Computed values

| Crystal | Symmetry | Method | Remark | Calculated E_gap [eV] |
|---|---|---|---|---|
| SrGaGe | P6₃/mmc | r2SCAN meta-GGA | - | 0.00 |
| HoBiO₃ | R3c | r2SCAN meta-GGA | 4f levels left out | 3.56 |